According to VASP (PBE, rigid bands), H|Si2|H with 11.5×10¹² electrons per cm² has a Stark-induced change in the band gap of -6 meV, a gate voltage of 1.98 V and a capacitance equivalent thickness of 1.70 nm.
At the r2SCAN+rVV10 level, the In3Ac (2 1 1) surface (Pm-3m, #221) shows a surface energy of 0.6 J m-2.
According to r2SCAN+rVV10, Mg4TeS3 (P-6m2) has a magnetic moment per atom of 0.0 μB/atom.
At the PBE level, the H–Si–CH2–Si–F dimer under +1% strain shows a strain and steric energy of 0.09 eV per dimer and an ionisation potential of 4.71 eV.
According to HSE06 with charged-cell correction, 10^19.7 cm⁻³ Al-doped 4H-SiC from growth at 2000 °C and anion share 0.8 has an acceptor ionisation energy of 0.213 eV.
At the VASP (PBEsol with hybrid band edges) level, 32% AlAs-alloyed GaAs:Be (N_Be = 10^20.4 cm⁻³, T_growth = 900 °C, anion share = 0.5) shows an acceptor ionisation energy of 0.0358 eV and a chemical potential excess over saturation of 0.0936 eV.
According to r2SCAN, Mo3Ge4Si2 (I4/mmm, #139) has a mass per unit volume of 8.09 g/cm³, an energy relative to the most stable decomposition products of 55 meV per atom, a crystal binding energy relative to isolated atoms of 4.84 eV/atom and a total DOS at the Fermi energy of 0.08 per eV per atom.
According to r2SCAN, AlBeScC2 (P2/m, #10) has a shear modulus μ of 162 GPa and a modulus of elasticity of 375 GPa.
According to RPBE, Pd3Au/Pd(111) at −1% strain, 50 °C has a d-band center εd of -1.75 eV, a minimum site-exchange energy with the second layer of 0.34 eV and a ΔE_ads(CO) of -1.56 eV.
At the r2SCAN level, Na5C2H3Cl5 (P2/m, #10) (NSP calculation) shows a volume per atom of 17 Å³/atom.
According to r2SCAN, Fe2MgGe2 (I4/mmm, #139) has a maximum local moment m_max of 2.44 Bohr magnetons, a magnetization of 0.68 T, an unsigned degree of spin polarisation at EF of 6 % and an E(lowest non-FM order) − E(FM) of 34 meV per magnetic atom.
At the r2SCAN+rVV10 level, the (110) surface of Ba3NPo (Pm-3m) shows a work function Φ of 2.5 eV.
According to r2SCAN+rVV10, the Ru2LaSi2 (0 0 1) surface (I4/mmm, #139) (same orientation, cut at a different position) has a surface energy of 1.7 J m-2.
According to our DFT code (r2SCAN), InSe:Zn (N_Zn = 10^16.2 cm⁻³, T_growth = 600 °C, anion share = 0.7) has a log₁₀(p/cm⁻³) of 16.09, a log10(compensating charge concentration [cm^-3]) of 15.39, a base-10 logarithm of the equilibrium solubility in cm⁻³ of 17.75 and a chemical potential excess over saturation of -0.297 eV.
At the PBE level, the (010) surface of CuZn2Te3 (Cmc21) shows a work function Φ of 5.3 eV.
According to PBE, the H2P–Si–NH–Si–OH surface dimer has a strain and steric energy of 0.24 eV per dimer.
At the DFT code (PBEsol) level, Si: the Si(001) surface with 1 C, 2 Ge and 1 H added, structure 87b69d shows a total energy change from the initial state of -0.50 eV.
At the r2SCAN level, the Ga7ZnTe8 (10-14) surface (R3m, #160) shows a surface energy of 0.2 J m-2.
According to HSE06, Ca2SrSb2 (Pnma, #62) has a calculated direct gap Eg^dir of 1.27 eV.
According to PBEsol, RhLa (Cmcm, #63) has a mass per unit volume of 8.88 g/cm³ and a total DOS at the Fermi energy of 0.45 per eV per atom.
According to VASP (PBEsol), GaSb:Cd (N_Cd = 10^20 cm⁻³, T_growth = 400 °C, anion share = 0.65) has a log₁₀(p/cm⁻³) of 20.00, an acceptor ionisation energy of 0.0115 eV and a chemical potential excess over saturation of -0.0268 eV.
At the VASP (PBEsol with hybrid band edges) level, GaP incorporating 25% GaAs and 10^17.25 beryllium atoms per cm³, grown at 1000 °C with anion share 0.5 under a hydrogen pressure of 10^−1 bar and subsequently heat-treated at 475 °C shows a log₁₀(p/cm⁻³) of 17.22, an acceptor ionisation energy of 0.0345 eV, a log10(compensating charge concentration [cm^-3]) of 14.19 and a chemical potential excess over saturation of -1.24 eV.
At the r2SCAN+rVV10 level, Be4LaKN4 (P4/nbm, #125) shows an E_f of -1.2 eV/atom.
At the r2SCAN level, BiNi4Sb3 (P-6m2, #187) shows an E_f of -0.2 eV/atom.